| formula | space group | theory | hyperbolic bandwidth [eV] | chroma C* | CIE L* | CIELAB red–green component | CIELAB yellow-blue coordinate b* | smallest eigenvalue of the plasma frequency tensor [eV] |
|---|---|---|---|---|---|---|---|---|
| Nb$_2$Ta$_2$Ti | C2/m | r²SCAN | 0.00 | 6 | 75 | 6 | -1 | 5.66 |
| BaPtGe | P213 | r²SCAN | 0.00 | 2 | 72 | 0.00 | -2 | 2.43 |